DFT results

With DFT-HSE06, we obtain for the point defect Te_{Se} (site 1 of 4) in Pb7S3Se4 (Cm) (1/12 substitution) a computed widest gap near the Fermi level of 0.831 eV and a computed gap between filled and empty levels of 0.831 eV.

With r²SCAN+D3(BJ)-ATM, we obtain for the point defect Mg_{Cd} in ordered Cd0.25Zn0.75O (Pmn21) (1/4 substitution) a substitution energy of -3.38 eV.